{"formula": "OH-terminated m-HfO2(-111) (terminal OH: 2.3 nm⁻², bridging OH: 2.3 nm⁻²)", "case": "Ta atom (in C8H24N4Ta; bonded to 4 N, and to 2 O of the surface) of the adsorbed product of the step O-H* + Ta(NMe2)5 → O-Ta(NMe2)4* + HNMe2, coverage 0.76 per nm²", "xc": "HSE06 ΔSCF on r2SCAN+rVV10 geometries", "remark": "its lab check passed, but had no case like this; its calibration, in a metal, may not carry over; the product may have lower forms; less sure for a transition metal in a compound", "BE(Ta 4f7/2) relative to E_vac of the surface prior to adsorption (single-line experimental calibration) [eV]": 30.18}
{"formula": "bare cubic TaN(100), distorted", "case": "surface Ta atom (bonded to 5 N, and to N of the adsorbate; 0.6 Å below the adsorbate-free surface's top heavy atom) beside intact adsorbed NMe3, coverage 0.65 per nm²", "xc": "PBEsol ΔSCF on r2SCAN+rVV10 geometries", "remark": "its lab check passed, but had no case like this; the thin slab distorts; the surface is metastable, as it has a lower form; the slab is probably too thin, so it may be 0.4 eV off; its calibration, in a metal, may not carry over", "Ta 4f7/2 binding energy (referenced to the Fermi level, calibrated to one measured line) [eV]": 23.76}
{"formula": "pristine tantalum (110) substrate", "case": "surface Ta atom (bonded to H and 10 Ta, and to C of the adsorbate; 0.2 Å above the adsorbate-free surface's top heavy atom; one of 2 alike) beside reacted Ru(EtCp)2 (split into C14H17Ru (on Ta) and H (on Ta)), coverage 0.81 per nm²", "xc": "r2SCAN ΔSCF on r2SCAN+rVV10 geometries", "remark": "its lab check passed, but had no case like this; other products may be lower", "Ta 4f7/2 binding energy (referenced to the Fermi level, calibrated to one measured line) [eV]": 22.06, "Ta 4f7/2 BE shift from the substrate signal [eV]": 0.49, "initial-state contribution to the Ta 4f7/2 core-level shift relative to the substrate peak [eV]": 0.57, "core-hole screening contribution to the Ta 4f7/2 BE shift relative to the substrate signal [eV]": -0.08}
{"formula": "bare W(110)", "case": "Ta atom (bonded to 5 Cl, and to 3 W of the surface) of intact adsorbed TaCl5, coverage 0.88 per nm²", "xc": "PBEsol ΔSCF on r2SCAN+rVV10 geometries", "remark": "its lab check passed, but had no case like this; partly dissociated, with a bond stretched by over 18%; its calibration, in a metal, may not carry over; at best metastable, as a reacted form is lower; less sure for a transition metal in a compound", "Ta 4f7/2 binding energy (referenced to the Fermi level, calibrated to one measured line) [eV]": 23.62}
{"formula": "amorphous Ta2O5 bearing 4.7 OH groups per square nanometer", "case": "surface Ta atom (bonded to 6 O; 3.8 Å below the adsorbate-free surface's top heavy atom) beside intact adsorbed MoO2Cl2, coverage 0.79 per nm²", "xc": "r2SCAN ΔSCF on r2SCAN+rVV10 geometries", "remark": "its lab check passed, but had no case like this; one small patch, and a learned potential made the glass; the surface is metastable, as it has a lower form; its calibration, in a metal, may not carry over; less sure for a transition metal in a compound", "BE(Ta 4f7/2) relative to E_vac of the surface prior to adsorption (single-line experimental calibration) [eV]": 30.98}
{"formula": "hydroxylated monoclinic ZrO2(-111), with 4.5 bridging OH per nm²", "case": "Ta atom (bonded to 5 Cl, and to O of the surface) of intact adsorbed TaCl5, coverage 0.75 per nm²", "xc": "PBEsol ΔSCF on r2SCAN+rVV10 geometries", "remark": "its lab check passed, but had no case like this; its calibration, in a metal, may not carry over; a bond of the surface opens; less sure for a transition metal in a compound", "BE(Ta 4f7/2) relative to E_vac of the surface prior to adsorption (single-line experimental calibration) [eV]": 30.65}
{"formula": "hydroxyl-terminated α-Al2O3(0001) at a bridging OH coverage of 15.3 nm⁻²", "case": "Ta atom (in a molecule with no bond to the surface; bonded to 5 N) of intact adsorbed Ta(NMe2)5, coverage 0.73 per nm²", "xc": "HSE06 ΔSCF on r2SCAN+rVV10 geometries", "remark": "its lab check passed, but had no case like this; its calibration, in a metal, may not carry over; less sure for a transition metal in a compound", "BE(Ta 4f7/2) relative to E_vac of the surface prior to adsorption (single-line experimental calibration) [eV]": 28.68}